We ran r2SCAN+U on quadruple perovskite YbCu3Mn4O12 and found that its reflectance at a wavelength of 450 nm is 27 %, its reflectance at a wavelength of 550 nm is 24 %, its reflectance at a wavelength of 633 nm is 27 % and its reflectance at a wavelength of 650 nm is 27 %.
When Cu2IrGa [P4/mmm] is calculated with DFT-r2SCAN, the reflectance at a wavelength of 450 nm is 46 %, the reflectance at a wavelength of 550 nm is 53 %, the reflectance at a wavelength of 633 nm is 61 % and the reflectance at a wavelength of 650 nm is 62 %.
When SrPd5Sn2 [Immm] is calculated with DFT-r2SCAN, the reflectance at a wavelength of 450 nm is 55 %, the reflectance at a wavelength of 550 nm is 60 %, the reflectance at a wavelength of 633 nm is 62 % and the reflectance at a wavelength of 650 nm is 61 %.
When Ba2Mg12Ag5 [R-3m] is calculated with DFT-r2SCAN, the reflectance at a wavelength of 450 nm is 67 %, the reflectance at a wavelength of 550 nm is 72 %, the reflectance at a wavelength of 633 nm is 70 % and the reflectance at a wavelength of 650 nm is 69 %.